DFT results

We ran rev-vdW-DF2 on an ordered monolayer of the alkyne C14H26 (R-C≡CH → RCC* + ½ H2, R = dodecyl) on clean Ni(111) (remark: this kind of calculation missed its lab check) and found that its packing density with the lowest energy per molecule (out of 3.85, 4.81 and 5.5) is 3.85 molecules/nm². We ran rev-vdW-DF2 on an ordered monolayer of the thiol C12H23F3S (R-SH → RS* + ½ H2, R = 12,12,12-trifluorododecyl) on bare TiN(100) surface (remark: this kind of calculation missed its lab check) and found that its packing density with the lowest energy per molecule (out of 3.2, 3.74 and 4.48) is 4.48 molecules/nm². We ran rev-vdW-DF2 on an ordered monolayer of the aminosilane C12H29NSi (O-H* + R-SiMe2(NMe2) → O-SiMe2R* + HNMe2, R = octyl) on hydroxylated wurtzite ZnO(0001), with 5.6 bridging OH per nm² (remark: this kind of calculation missed its lab check; the polar slab has an unscreened field) and found that its packing density with the lowest energy per molecule (out of 2.22 and 2.77) is 2.22 molecules/nm². We ran rev-vdW-DF2 on an ordered monolayer of the sulfonic acid C18H38O3S (R-SO3H → RSO3* + ½ H2, R = octadecyl) on clean Au(111) (remark: this kind of calculation missed its lab check; without the herringbone reconstruction) and found that its packing density with the lowest energy per molecule (out of 3.43, 3.92 and 4.58) is 4.58 molecules/nm². When an ordered monolayer of the carboxylic acid C13H10O2 (R-COOH → RCOO* + ½ H2, R = biphenyl-4-yl) on clean Pt(111) is calculated with r2SCAN+rVV10 on rev-vdW-DF2 geometries (remark: this kind of calculation missed its lab check), the packing density with the lowest energy per molecule (out of 3.75, 4.28 and 5) is 5.00 molecules/nm².